{"formula": "PbAs2Se4", "sg": "R-3m", "xc": "r2SCAN+rVV10", "in-plane (ab) electron effective mass [m0]": 0.12, "c-axis electron effective mass [m0]": 0.91}
{"formula": "GaVO3", "sg": "P21/m", "xc": "r2SCAN+U", "electron mass parallel to the a-axis [m0]": 1.8, "effective mass of electrons along the ab-plane normal [m0]": 8.4, "electron m* (∥ b) [m0]": 11}
{"formula": "Na3Y2ScO6", "sg": "C2/m", "xc": "r²SCAN", "electron m* (∥ b) [m0]": 0.90, "me* (2° from a*) [m0]": 1.1, "me* at 2° from c [m0]": 1.5}
{"formula": "LuGa(BO3)2", "sg": "R-3", "xc": "r²SCAN", "in-plane (ab) electron effective mass [m0]": 0.52, "c-axis electron effective mass [m0]": 0.99}
{"formula": "Cs6H5Br", "sg": "C2/m", "xc": "r2SCAN+rVV10", "electron effective mass along an axis tilted 5 degrees from [10−1] [m0]": 0.80, "electron m* (∥ b) [m0]": 0.94, "electron effective mass along an axis tilted 4 degrees from [101] [m0]": 0.97}
{"formula": "C10H24N2O4", "sg": "C2/m", "xc": "r2SCAN+rVV10", "electron m* (∥ b) [m0]": 3.9, "me* (2° from a*) [m0]": 9.3, "me* at 2° from c [m0]": 12}
{"formula": "NaHgCdF6", "sg": "Pc", "xc": "r²SCAN", "electron effective mass along an axis tilted 19 degrees from [10−1] [m0]": 11}
{"formula": "BaSrCuO3", "sg": "C2/m", "xc": "r²SCAN", "electron m* (∥ b) [m0]": 0.56, "me* (7° from a*) [m0]": 18}
{"formula": "Y3ScC2S2", "sg": "P3m1", "xc": "r²SCAN", "in-plane (ab) electron effective mass [m0]": 0.23, "c-axis electron effective mass [m0]": 0.70}
{"formula": "KLiTiSe3", "sg": "C2/c", "xc": "r2SCAN+rVV10", "electron effective mass along an axis tilted 10 degrees from [10−1] [m0]": 1.2, "electron effective mass along an axis tilted 12 degrees from [101] [m0]": 1.6, "electron m* (∥ b) [m0]": 19}
{"formula": "Ba2InGaO5", "sg": "Cmc21", "xc": "r²SCAN", "electron mass parallel to the a-axis [m0]": 0.31, "electron m* (∥ b) [m0]": 0.38, "c-axis electron effective mass [m0]": 0.45}
{"formula": "NaTlTiCl6", "sg": "P312", "xc": "r2SCAN+rVV10", "in-plane (ab) electron effective mass [m0]": 5.6, "c-axis electron effective mass [m0]": 2.6}
{"formula": "C15H7BBr4F2N2", "sg": "C2/c", "xc": "r2SCAN+rVV10", "electron m* (∥ b) [m0]": 2.9, "electron mass 6° off the a-axis [m0]": 7.5, "electron effective mass in a direction tilted 6 degrees from the perpendicular to the ab plane [m0]": 10}
{"formula": "Sr6Lu2Al4O15", "sg": "C2", "xc": "r²SCAN", "electron m* (∥ b) [m0]": 0.42, "electron effective mass in a direction tilted 22 degrees from the perpendicular to the ab plane [m0]": 0.43, "electron effective mass along an axis tilted 2 degrees from [10−1] [m0]": 0.46}
{"formula": "Li2PuGeSe4", "sg": "P2/m", "xc": "r²SCAN", "me* (15° from a*) [m0]": 6.0, "me* at 15° from c [m0]": 11, "electron m* (∥ b) [m0]": 11}
{"formula": "CaIn2Se4", "sg": "Cmcm", "xc": "r2SCAN+rVV10", "c-axis electron effective mass [m0]": 0.15, "electron mass parallel to the a-axis [m0]": 0.27, "electron m* (∥ b) [m0]": 1.3}
{"formula": "Ag4MnSb2S6", "sg": "P21/c", "xc": "r²SCAN", "c-axis electron effective mass [m0]": 0.28, "electron m* (∥ b) [m0]": 1.1, "conduction-band effective mass along the bc-plane normal [m0]": 2.0}
{"formula": "BaBeCl4", "sg": "Pnna", "xc": "r2SCAN+rVV10", "electron m* (∥ b) [m0]": 1.0, "c-axis electron effective mass [m0]": 1.4, "electron mass parallel to the a-axis [m0]": 2.9}
{"formula": "SrNdIO6", "sg": "P-31c", "xc": "r²SCAN", "in-plane (ab) electron effective mass [m0]": 0.68, "c-axis electron effective mass [m0]": 0.81}
{"formula": "TiV3O8", "sg": "P1", "xc": "r2SCAN+U", "electron mass 12° off the a-axis [m0]": 2.3, "effective electron mass along a direction 7° from [010] [m0]": 4.1, "electron effective mass in a direction tilted 7 degrees from the perpendicular to the ab plane [m0]": 37}
{"formula": "Sr4RhTaO8", "sg": "Cmmm", "xc": "r²SCAN", "electron mass parallel to the a-axis [m0]": 0.32, "c-axis electron effective mass [m0]": 0.32}
{"formula": "YMnInTe3", "sg": "P21/m", "xc": "r2SCAN+rVV10", "electron effective mass along an axis tilted 8 degrees from [101] [m0]": 0.74, "electron effective mass along an axis tilted 13 degrees from [10−1] [m0]": 1.5, "electron m* (∥ b) [m0]": 1.9}
{"formula": "PbNiPdO4", "sg": "Imma", "xc": "r2SCAN+U", "in-plane (ab) electron effective mass [m0]": 1.0, "c-axis electron effective mass [m0]": 0.59}
{"formula": "Cs2Ga2O(BO3)2", "sg": "P21/c", "xc": "r²SCAN", "electron mass 15° off the a-axis [m0]": 0.45, "electron m* (∥ b) [m0]": 0.48, "electron effective mass in a direction tilted 15 degrees from the perpendicular to the ab plane [m0]": 0.50}